MgSiNSb (P3m1), +1% uniaxial strain along [0001] | DFT (PBEsol) | lattice constant a 3.748 Å | lattice constant c 6.477 Å | density 3.966 g/cm³ | mean distance to the nearest neighbour 2.042 Å | shortest distance from N to its first shell of neighbours 1.712 Å | longest distance from N to its first shell of neighbours 1.712 Å